Computed values

| Compound | Symmetry | System | Theory | Calculated energy band gap [eV] | expt. |
|---|---|---|---|---|---|
| Ge2SbInTe5 | P3m1 | under biaxial strain of +2.4% in the (0001) plane, other dimensions fixed | r²SCAN+rVV10 | 0.0 | - |
| ordered In0.5Ga0.5S | - | two-dimensional crystal, in-plane strain: +1%, biaxial | HSEsol | 2.4 | - |
| InGaO3 | R3 | - | HSE06@PBE | 3.4 | InGaO3 (β-Ga2O3 type, C2/m): band gap = 3.3 eV (approximate) |
| ordered PbHf0.5Ti0.5O3 | P4mm | - | GLLB-SC | 4.1 | - |
| h-BN | P63/mmc | sheared by +1.5% between the [11-20] and [1-100] axes | DFT-PBE | 3.5 | unstrained BN (hexagonal, P63/mmc): band gap = 6.4 eV (approximate) |
| SrSnPCl | R3m | - | DFT-PBEsol | 1.2 | - |
| Ga2AlP3 | Imm2 | - | HSE06@PBE | 2.3 | - |
| Al4NPSb2 | R3m | - | DFT-PBEsol | 0.0 | - |